Simulation summary

formula  functional  remark  reaction threshold energy from thermochemistry at 0 K [eV]
the gas-phase dissociative electron attachment e⁻ + InCpMe2 → InCpMe⁻ (rearranged) + CH3  B2GP-PLYP-D3(BJ)//ωB97X-D3(BJ)  not checked against measurements  0.62